DFT results

With r²SCAN, we obtain for Sb incorporated on the Ga sublattice in rhombohedral GaInZnO$_{4}$ (space group R3m) (ordered structure, neutral charge state) a Sb displacement from the ideal lattice site of 0.17 Å.
With r²SCAN, we obtain for Sb incorporated on the B sublattice in cubic BAs (charge state +2) a Sb displacement from the ideal lattice site of 0.01 Å.